- KMoO3 (Pm-3m), wavelength: 1064, diameter: 100, height: 30: FDTD Q_abs(λ = 1064 nm) 5.46, disc resonant wavelength 1054 nm, absorption efficiency of the disk at resonance 5.62